Computed values

We ran r2SCAN on Ga₆BAs₇ in R3m and found that its calculated E_g is 0.18 eV.
When PtRh₂LaB in P4/mmm is calculated with OFR2, the formation enthalpy is -0.76 eV atom⁻¹.